PBEsol on rescaled r²SCAN geometries run on osmium in P63/mmc, No. 194, oxygen at an interstitial site, at 1 bar O2, assuming no compound formation (remark: the same calculation in r2SCAN missed its lab check on heats of solution) finished: base-10 logarithm of the solid solubility of oxygen at 100 °C in atoms per matrix atom = -39.7, base-10 logarithm of the solid solubility of oxygen at 400 °C in atoms per matrix atom = -24.2, base-10 logarithm of the solid solubility of oxygen at 800 °C in atoms per matrix atom = -17.0
PBEsol ΔSCF on r²SCAN+rVV10 geometries run on bare, unpassivated (-111) surface of the monoclinic polymorph of ZrO2, O atom (bonded to C, and to Zr of the surface) of intact adsorbed HCOOH, adsorption density 0.75 nm⁻² (remark: not checked against measurements; at best metastable, as a reacted form is lower) finished: ΔBE(O 1s) vs. O bonded to C in HCOOH(g) = -2.44 eV
B3LYP-D4/C-PCM with no outer waters run on [In(C3H4N2)(OH)(H2O)4]²⁺ in aqueous solution, octahedral, singlet, ligand bound by 1 ring N, protonated at ring N; ligand, in any protonation state: pyrazole finished: indium–ring nitrogen bond length = 2.209 Å, In–OH bond length = 2.064 Å, shortest bond distance between indium and an aqua ligand = 2.237 Å, maximum In–O(water) bond length = 2.263 Å
DFT-HSE06 run on an O vacancy with added NH near the interface of amorphous SiO2 on amorphous InGaZnO4 (model 2), 1.3 Å into the amorphous InGaZnO4 from interface 2 (remark: one site in one model; its depth differs with its charge) finished: net spin magnetic moment in charge state +2 = 0.00 μB
optB88-vdW//rev-vdW-DF2 run on AlH(CH3)(a) → Al(CH3)(a) + H(a) on NiAl(110)-Al/Ni (remark: the same calculation in rev-vdW-DF2 missed its lab check) finished: E_TS − E_IS, with the adsorbed reactant as initial state = 0.10 eV
PBEsol ΔSCF on r²SCAN+rVV10 geometries run on bare amorphous InGaZnO4 substrate, surface Ga atom (bonded to 3 O, and to O of the adsorbate; 2.0 Å below the adsorbate-free surface's top heavy atom) beside intact adsorbed CO2, adsorption density 0.86 nm⁻² (remark: its lab check passed, but had no case like this; one small patch, and a learned potential made the glass; a bond of the surface opens) finished: ΔBE(Ga 2p3/2) vs. the substrate peak = 0.52 eV
optB88-vdW//rev-vdW-DF2 run on acac* + NH3* → Hacac* + NH2* on Ru(0001), Hacac: acetylacetone (enol), acac: acetylacetonate (remark: the same calculation in rev-vdW-DF2 missed its lab check; a lower minimum lies just before the saddle) finished: energy barrier measured from the isolated adsorbed reactants = 1.03 eV
DFT-r2SCAN run on β-Si3N4 in P63/m, Sr on Si's site (remark: this charge state isn't settled) finished: distance between Sr and its nearest neighbor N in the -2 charge state = 2.36 Å, displacement of Sr from the lattice site in charge state -2 = 2.25 Å
B2GP-PLYP-D3(BJ)//ωB97X-D3(BJ) run on gaseous As(SiMe3)Cl2, name: dichloro(trimethylsilyl)arsine (remark: not checked against measurements) finished: vertical ionization potential = 8.71 eV, IP_ad = 8.21 eV, EA (adiabatic) = 1.61 eV, vertical detachment energy of the anion = 3.50 eV
transition-state theory on optB88-vdW//r²SCAN+rVV10 run on AlN(0001) with three NH2 and one NH3 per four surface Al atoms, tricarbonyl(1,3-cyclohexadiene)ruthenium adsorbed, surface cell area 1.00 nm² (remark: not checked against measurements; the polar slab has an unscreened field) finished: Arrhenius activation energy of molecular desorption at 250 °C = 0.61 eV, log10 of the rate constant for non-dissociative desorption in s⁻¹ at 150 °C = 10.4, log10 of the rate constant for non-dissociative desorption in s⁻¹ at 250 °C = 11.8, log10 of the rate constant for non-dissociative desorption in s⁻¹ at 350 °C = 12.8
DFT-r2SCAN run on gallium arsenide, magnesium at an interstitial site, in the q = +2 charge state finished: on-site IFC of Mg (isotropic) = 7.2 eV/Å²
RPBE//rev-vdW-DF2 run on SiCl2N(C(CH3)(NCH3))(CH3)* → SiClN(C(CH3)(NCH3))(CH3)* + Cl* on the Co/Si-terminated CoSi(100) surface finished: E_TS − E_IS, with the adsorbed reactant as initial state = 0.79 eV
DFT-r2SCAN run on wurtzite GaN with Sc on 29.2% of the cation sites, stress-free, one quasi-random Ga34Sc14N48 cell (remark: the same calculation in r2SCAN+rVV10 missed its lab check) finished: high-frequency dielectric constant perpendicular to the c axis = 5.70, extraordinary component of the high-frequency dielectric tensor, E ∥ c = 5.85
LAK on r²SCAN geometries run on amorphous In-Ga oxide (In:Ga = 3:1), O atom (bonded to 2 In and 1 Ga at 1.90 to 2.05 Å), defect-free, quenched sample 1 (remark: such values missed their lab check; a learned potential made the glass) finished: ¹⁷O quadrupole coupling constant (C_Q) = 5.51 MHz
r²SCAN+rVV10 with HSE06 band edges run on gamma-indium monoselenide in R3m, No. 160, fluorine substitutional on selenium, substitutional site 3a, coordination number 3 with In ligands, mean bond length at the site 2.65 Å (remark: a further charge may be stable; this method missed its lab check) finished: most positive thermodynamically stable charge state = 1 e, lowest stable charge state = -1 e
r²SCAN molecular dynamics run on hafnia, O primary knock-on atom (PKA), monoclinic baddeleyite, a < b < c, β = 99°, PKA coordinated by 4 Hf, 192-atom supercell at 0 K, recoil direction about 3° from [-100] and 43° from the direction to a bonded neighbor, impact parameter 1.2 Å to the O atom 2.2 Å ahead, single trajectory at a PKA energy of 20.6 eV (remark: may be off, as a trajectory didn't conserve energy well) finished: E_pot(t = 313.05 fs) − E_pot(perfect crystal) = 10.66 eV, E_pot(t = 470.55 fs) − E_pot(perfect crystal) = 9.11 eV
HSE06 on r²SCAN+rVV10 geometries run on polar orthorhombic ZrO2 (space group 29) with cation-site Ba at 3.12% and compensating O vacancies on 1.56% of the O sublattice, Zr31BaO63 SQS (one configuration), (001) film strained biaxially by -3%, collective polarization reversal with role reversal of polar and spacer layers (remark: not checked against measurements) finished: energy barrier to polarisation reversal, ΔE_b = 63.8 meV per formula unit
rev-vdW-DF2 on r²SCAN+rVV10 geometries run on amorphous SiBCN with 8% H (modelled as Si28B24N54C8H10), reaction B-C + HF → B-F + H-C of one molecule with one B-C bond, at one 1.55 Å bond picked for a low transition state, with the attacked B bonded to 2 N and 1 C, and the leaving C to 3 B and 1 Si at angles of 93°, 99° and 105° to the bond (remark: barely checked against measurements; the glass is a bond-switching model; this glass's gap and easiest reactions may be those of defects; probably about 0.2 eV too low, to judge by coupled cluster on molecules) finished: relative TS energy ΔE_TS (w.r.t. the gas-phase reactant and guest-free glass) = 1.06 eV, energy barrier relative to the most stable pre-reaction complex at the bond = 1.86 eV
r²SCAN ΔSCF on r²SCAN+rVV10 geometries run on α-cristobalite SiO2 (101) with silanol number α_OH = 4.9 nm⁻² (single silanols), C atom (in a molecule with no bond to the surface; bonded to H, 2 C and Ru; C-C 1.41 to 1.42 Å, C-Ru 2.22 Å; one of 6 alike) of intact adsorbed (benzene)(1,3-cyclohexadiene)ruthenium, adsorption density 0.61 nm⁻² (remark: its lab check passed, but had no case like this) finished: C 1s core-electron binding energy (CEBE) from the adsorbate-free substrate's vacuum level on a scale anchored to one measured line = 290.39 eV
DFT-r2SCAN run on aluminum antimonide, indium substitutional on aluminum, charge-neutral finished: on-site IFC of In (isotropic) = 7.6 eV/Å²
transition-state theory on HSE06-D3(BJ)//r²SCAN+rVV10 run on a-TiO2 (4.1 OH/nm²), (cyclopentadienyl)trimethoxohafnium adsorbed, 10 Pa gas pressure, 1.46 nm² cell (remark: not checked against measurements; one patch of a glass that a learned potential made) finished: base-10 logarithm of the equilibrium fractional coverage of the intact adsorbate at 250 °C, without reactions = -0.1
DFT-r2SCAN run on polar orthorhombic ZrO2 (space group 29) with cation-site Mg at 3.12% and compensating O vacancies on 1.56% of the O sublattice, (001) film, +2% biaxial strain, Zr31MgO63 SQS cell, single domain, axis 1 = long axis, axis 3 ∥ P (fluorite reference) (remark: not checked against measurements) finished: piezoelectric charge constant d33,f of a clamped film, perpendicular to the film plane = -5.78 pm/V
r²SCAN ΔSCF on r²SCAN+rVV10 geometries run on bare C54-phase TiSi2(001), F atom (bonded to Ti of the surface; one of 2 alike) of reacted F2 (split into 2 × F (on Ti)), adsorption density 0.64 nm⁻² (remark: not checked against measurements; the thin slab distorts; the surface is metastable, as it has a lower form; other products may be lower) finished: F 1s binding energy shift relative to F bonded to F in gas-phase F2, after adding the work function of the adsorbate-free surface = -9.20 eV, fluorine 1s binding energy shift excluding final-state relaxation (measured from F bonded to one neighbouring F in F2 vapour, aligned to the vacuum level by adding the adsorbate-free work function) = -4.61 eV, core-hole screening component of the F 1s XPS shift relative to F-bonded F in gaseous F2 after adding the work function of the surface without the adsorbate = -4.59 eV
B3LYP-D4/C-PCM run on second transition state in the aqueous cleavage of the Sb-O bond of Sb(OH)2-OSb(OH)2 (a cluster model of the native oxide of a III-V compound of Sb) by HF, 3 further explicit waters, etchant at 1 mol/L, associative path; at this point: 2 H transfers finished: Sb–O_LG distance (LG: leaving group) = 2.150 Å, modulus of the imaginary frequency ω_i = 592 cm^-1